{"formula": "ZnGeHfSnO6", "sg": "R3", "xc": "r2SCAN0", "remark": "doubtful: it includes the strain energy of another functional's geometry", "energy of mixing from ZnGeSn2O6 and ZnGeHf2O6 in the R3 structure [meV/atom]": 1.296}